Calculated properties

HSE06 gives NaMnVCl6 (space group P-31c) a calculated band gap of 2.50 eV.